We ran harmonic transition-state theory on rev-vdW-DF2 on the reaction Ru(Me-amd)2(CO)2* → Ru(Me-amd)2(CO)* + CO* on Ru(10-15) precovered with 5.9 NH per nm² (1.69 nm² cell, Me-amd: N,N'-dimethylacetamidinate) (remark: this method missed its lab check on clean surfaces' barriers; the layer rearranges into a higher form than its reference, and a lower one may exist; the search may have missed a lower arrangement of the layer; may be too fast, as any rise to the separated fragments isn't counted) and found that its log10 of the forward rate constant in s⁻¹ (200 °C) is 9.2, its log10 of the forward rate constant in s⁻¹ (300 °C) is 9.8 and its log10 of the forward rate constant in s⁻¹ (400 °C) is 10.3. When a missing Si atom close to the Si₂N₂O/Si(001) heterointerface (9.0 Å deep on the Si side of interface 2, 4 Si bonds at the site) is calculated with HSE06 (remark: one site in one model; a nearby site is lower; a lower state of another sort isn't counted; the defect moves or rebonds away from this site; a broken-symmetry spin state; this method missed its lab check), the effective correlation energy U (charge 0) is 0.52 eV.